Task: estimate the HSE06 at r2SCAN's lattice result for C on O's site next to Sc on Hf's site in HfO2 (Pca21) (charge +3, at a 3-fold site of O, C1 symmetry).
Answer: mean C–O distance (defect C to 2 O neighbours) 1.304 Å